Computed values

Formula & System & Theory & Remark & Result \\
\hline
solid Yb(bipy)(S2CNEt2)3 & molecular solid crystallizing in P21/c, primitive cell containing 4 formula units & PBE0-D4//rev-vdW-DF2 & the same calculation in rev-vdW-DF2 missed its lab check on differences between like compounds & electronic energy change on sublimation (no vibrational terms) 239.9 kJ/mol; enthalpy of sublimation at 298 K, estimated as the static sublimation energy minus 2RT 234.9 kJ/mol; D4 term of the sublimation energy excluding zero-point and thermal effects 234.0 kJ/mol \\
solid Hf(C16H20)(BH4)2 (C16H20 has SMILES CC(C)(c1ccc[cH-]1)C(C)(C)c1ccc[cH-]1) & molecular solid in P-1, primitive cell of 2 formula units, assumed to pack like the corresponding zirconium compound & r2SCAN+rVV10//rev-vdW-DF2 & the same calculation in rev-vdW-DF2 missed its lab check on differences between like compounds & electronic energy change on sublimation (no vibrational terms) 134.2 kJ/mol; enthalpy of sublimation at 298 K, estimated as the static sublimation energy minus 2RT 129.2 kJ/mol \\
Co(acac)3 in the solid state & molecular solid crystallizing in P21/c, primitive cell containing 4 formula units & rev-vdW-DF2 & this method missed its lab check on differences between like compounds; this functional's sublimation energies depend on the pseudopotentials & electronic energy change on sublimation (no vibrational terms) 145.1 kJ/mol; ΔH_subl at T = 298 K 138.4 kJ/mol; negative of the intermolecular lattice energy 151.9 kJ/mol; negative of the monomer deformation energy in the crystal (−E_def) -6.9 kJ/mol \\
solid Al(C17H30N3)(Me)2 (C17H30N3 has SMILES C1CCC(N=C([N-]C2CCCCC2)N2CCCC2)CC1) & molecular crystal, space group Pbcn, 4 formula units per primitive cell & PBE0-D4//rev-vdW-DF2 & the same calculation in rev-vdW-DF2 missed its lab check on differences between like compounds & electronic energy change on sublimation (no vibrational terms) 120.5 kJ/mol; enthalpy of sublimation at 298 K, estimated as the static sublimation energy minus 2RT 115.6 kJ/mol; D4 term of the sublimation energy excluding zero-point and thermal effects 139.6 kJ/mol \\
solid Co2Sn2(Me)6(C2)(CO)6 (C2 has SMILES [C-]#[C-]) & molecular solid crystallizing in P-1, primitive cell containing 2 formula units & r2SCAN+rVV10//rev-vdW-DF2 & the same calculation in rev-vdW-DF2 missed its lab check on differences between like compounds & electronic energy change on sublimation (no vibrational terms) 136.0 kJ/mol; enthalpy of sublimation at 298 K, estimated as the static sublimation energy minus 2RT 131.0 kJ/mol \\
the sublimation Al2(dmae)2Cl4(s) → Al2(dmae)2Cl4(g) & molecular crystal, space group P21/c, 2 formula units per primitive cell, hypothetical packing copied from the Ga analogue & r2SCAN+rVV10//rev-vdW-DF2 & the same calculation in rev-vdW-DF2 missed its lab check on differences between like compounds & electronic energy change on sublimation (no vibrational terms) 151.8 kJ/mol; ΔH_subl at T = 298 K 147.0 kJ/mol \\
solid CH8BN (SMILES [BH3-][NH2+]C) & molecular solid crystallizing in Pnma with 4 formula units in the primitive cell & PBE0-D4//rev-vdW-DF2 & the same calculation in rev-vdW-DF2 missed its lab check on differences between like compounds & electronic energy change on sublimation (no vibrational terms) 87.3 kJ/mol; ΔH_subl at T = 298 K 81.9 kJ/mol; D4 term of the sublimation energy excluding zero-point and thermal effects 33.3 kJ/mol \\
sublimation of 1/2 Ni2(C5H5)2(CO)2(s) to NiC6H5O(g) & molecular solid, space group P-1, 4 f.u. per primitive cell, ordered approximation to the disordered crystal & r2SCAN-D4//rev-vdW-DF2 & the same calculation in rev-vdW-DF2 missed its lab check on differences between like compounds & electronic energy change on sublimation (no vibrational terms) 165.2 kJ/mol; enthalpy of sublimation at 298 K, estimated as the static sublimation energy minus 2RT 160.2 kJ/mol \\
solid Zn(acac)2(py) & molecular solid crystallizing in P21/c, primitive cell containing 4 formula units & r2SCAN+rVV10//rev-vdW-DF2 & the same calculation in rev-vdW-DF2 missed its lab check on differences between like compounds & electronic energy change on sublimation (no vibrational terms) 169.5 kJ/mol; enthalpy of sublimation at 298 K, estimated as the static sublimation energy minus 2RT 164.5 kJ/mol \\
Cr(acac)3 in the solid state & molecular solid crystallizing in P21/c, primitive cell containing 4 formula units & r2SCAN-D4//rev-vdW-DF2 & the same calculation in rev-vdW-DF2 missed its lab check on differences between like compounds & electronic energy change on sublimation (no vibrational terms) 136.0 kJ/mol; ΔH_subl at T = 298 K 131.0 kJ/mol; D4 term of the sublimation energy excluding zero-point and thermal effects 82.2 kJ/mol \\
solid Si8H8O12 (SMILES O1[SiH]2O[SiH]3O[SiH]4O[SiH]1O[SiH]1O[SiH](O2)O[SiH](O3)O[SiH](O4)O1) & molecular crystal, space group R-3, 1 formula unit per primitive cell & r2SCAN+rVV10//rev-vdW-DF2 & the same calculation in rev-vdW-DF2 missed its lab check on differences between like compounds & electronic energy change on sublimation (no vibrational terms) 124.1 kJ/mol; ΔH_subl at T = 298 K 118.7 kJ/mol \\
solid Ir(C6H10)(C5H5) (C6H10 has SMILES C=C(C)C(=C)C) & molecular crystal, space group P21/c, 4 formula units per primitive cell, hypothetical packing copied from the Co analogue & r2SCAN-D4//rev-vdW-DF2 & the same calculation in rev-vdW-DF2 missed its lab check on differences between like compounds & electronic energy change on sublimation (no vibrational terms) 86.5 kJ/mol; ΔH_subl at T = 298 K 81.1 kJ/mol; D4 term of the sublimation energy excluding zero-point and thermal effects 55.0 kJ/mol \\
sublimation Ga2(C7H17N2O)2(Me)4(s) → Ga2(C7H17N2O)2(Me)4(g) (C7H17N2O has SMILES CN(C)CC([O-])CN(C)C) & molecular crystal, space group P-1, 1 formula unit per primitive cell, hypothetical packing copied from the In analogue, an ordered model of a disordered crystal & rev-vdW-DF2 & this method missed its lab check on differences between like compounds; this functional's sublimation energies depend on the pseudopotentials & electronic energy change on sublimation (no vibrational terms) 138.9 kJ/mol; enthalpy of sublimation at 298 K, estimated as the static sublimation energy minus 2RT 134.0 kJ/mol; negative of the intermolecular lattice energy 149.7 kJ/mol; negative of the monomer deformation energy in the crystal (−E_def) -10.8 kJ/mol \\
solid Rh(hfac)(C2H4)2 & molecular solid crystallizing in Pnma with 4 formula units in the primitive cell & r2SCAN+rVV10//rev-vdW-DF2 & the same calculation in rev-vdW-DF2 missed its lab check on differences between like compounds & electronic energy change on sublimation (no vibrational terms) 108.2 kJ/mol; ΔH_subl at T = 298 K 102.7 kJ/mol \\
solid Mo(dmamp)2(NtBu)2 & molecular solid in P-1, primitive cell of 2 formula units, assumed to pack like the corresponding tungsten compound & PBE0-D4//rev-vdW-DF2 & the same calculation in rev-vdW-DF2 missed its lab check on differences between like compounds & electronic energy change on sublimation (no vibrational terms) 104.7 kJ/mol; enthalpy of sublimation at 298 K, estimated as the static sublimation energy minus 2RT 99.7 kJ/mol; D4 term of the sublimation energy excluding zero-point and thermal effects 127.9 kJ/mol \\
solid Zn(ptac)2(CH4O)2 (CH4O has SMILES CO) & crystal of discrete molecules packed in P-1, 1 f.u. in the primitive cell & PBE0-D4//rev-vdW-DF2 & the same calculation in rev-vdW-DF2 missed its lab check on differences between like compounds & electronic energy change on sublimation (no vibrational terms) 164.5 kJ/mol; enthalpy of sublimation at 298 K, estimated as the static sublimation energy minus 2RT 159.5 kJ/mol; D4 term of the sublimation energy excluding zero-point and thermal effects 141.6 kJ/mol \\
solid Ti(C7H7)(C5H5) (C7H7 has SMILES C1=CC=C[CH-]C=C1) & molecular crystal, space group Pnma, 4 formula units per primitive cell, hypothetical packing copied from the Zr analogue & r2SCAN+rVV10//rev-vdW-DF2 & the same calculation in rev-vdW-DF2 missed its lab check on differences between like compounds & electronic energy change on sublimation (no vibrational terms) 107.4 kJ/mol; ΔH_subl at T = 298 K 101.4 kJ/mol \\
Ga(acac)3 in the solid state & molecular solid in P21/c, primitive cell of 4 formula units, assumed to pack like the corresponding aluminum compound & r2SCAN+rVV10//rev-vdW-DF2 & the same calculation in rev-vdW-DF2 missed its lab check on differences between like compounds & electronic energy change on sublimation (no vibrational terms) 150.7 kJ/mol; ΔH_subl at T = 298 K 145.5 kJ/mol \\
solid Zr(C6H6NO)2(NMe2)2 (C6H6NO has SMILES Cc1cccc([O-])n1) & molecular solid in P-1, primitive cell of 2 formula units, assumed to pack like the corresponding titanium compound & rev-vdW-DF2 & this method missed its lab check on differences between like compounds; this functional's sublimation energies depend on the pseudopotentials & electronic energy change on sublimation (no vibrational terms) 132.3 kJ/mol; enthalpy of sublimation at 298 K, estimated as the static sublimation energy minus 2RT 127.3 kJ/mol; negative of the intermolecular lattice energy 137.7 kJ/mol; negative of the monomer deformation energy in the crystal (−E_def) -5.4 kJ/mol \\
solid Ga(C13H35N3Si3)Cl (C13H35N3Si3 has SMILES C[Si](C)(C)[N-]CCN(CC[N-][Si](C)(C)C)[Si](C)(C)C) & molecular crystal, space group P21/c, 4 formula units per primitive cell, hypothetical packing copied from the Al analogue & r2SCAN+rVV10//rev-vdW-DF2 & the same calculation in rev-vdW-DF2 missed its lab check on differences between like compounds & electronic energy change on sublimation (no vibrational terms) 133.2 kJ/mol; enthalpy of sublimation at 298 K, estimated as the static sublimation energy minus 2RT 128.2 kJ/mol \\
sublimation Ru2(C5H4Me)2(CO)4(s) → Ru2(C5H4Me)2(CO)4(g) & molecular solid crystallizing in P21/c, primitive cell containing 2 formula units & PBE0-D4//rev-vdW-DF2 & the same calculation in rev-vdW-DF2 missed its lab check on differences between like compounds & electronic energy change on sublimation (no vibrational terms) 121.7 kJ/mol; enthalpy of sublimation at 298 K, estimated as the static sublimation energy minus 2RT 116.8 kJ/mol; D4 term of the sublimation energy excluding zero-point and thermal effects 115.2 kJ/mol \\
ZnCl2 sublimation & framework structure, space group I-42d, 2 formula units per primitive cell & PBE0-D4//rev-vdW-DF2 & the same calculation in rev-vdW-DF2 missed its lab check on differences between like compounds & electronic energy change on sublimation (no vibrational terms) 147.0 kJ/mol; ΔH_subl at T = 298 K 143.5 kJ/mol; D4 term of the sublimation energy excluding zero-point and thermal effects 49.6 kJ/mol \\
solid Mo(C5H4tBu)2Cl2 & molecular crystal, space group P21 & r2SCAN+rVV10//rev-vdW-DF2 & the same calculation in rev-vdW-DF2 missed its lab check on differences between like compounds & electronic energy change on sublimation (no vibrational terms) 167.7 kJ/mol; ΔH_subl at T = 298 K 161.9 kJ/mol \\
solid Nb(acac)(OMe)2Cl2 & molecular solid crystallizing in P21/c, primitive cell containing 4 formula units & r2SCAN+rVV10//rev-vdW-DF2 & the same calculation in rev-vdW-DF2 missed its lab check on differences between like compounds & electronic energy change on sublimation (no vibrational terms) 119.7 kJ/mol; enthalpy of sublimation at 298 K, estimated as the static sublimation energy minus 2RT 114.8 kJ/mol \\